compound  space group  system  method  smallest-magnitude principal component of the carbon-13 HFC tensor [MHz]  ¹³C hyperfine principal value A2 (intermediate in magnitude) [MHz]  A(¹³C) principal value (largest in magnitude) [MHz]  core-polarization contribution to the ¹³C isotropic hyperfine coupling constant [MHz]
cubic diamond (C)  -  substitutional Ir atom (IrC), charge 0, spin 1/2, about C3v symmetry, nucleus: C with 3 C at 1.49 to 1.52 Å and 1 Ir at 1.84 Å, 1.84 Å from the atom with the most spin, mean of 3 alike  DFT-HSE06  -3.69  -4.78  5.29  -2.69
4H-SiC  P6₃mc, No. 186  vanadium replacing Si paired with F replacing C, 4H polytype, charge +2, spin 1, on the hexagonal site of C and the quasi-cubic site of Si, about C1 symmetry, nucleus: C with 3 Si at 1.85 to 1.86 Å and 1 V at 2.00 Å, 2.0 Å from the atom with the most spin  DFT-HSE06  -13.4  -14.4  -14.6  2.15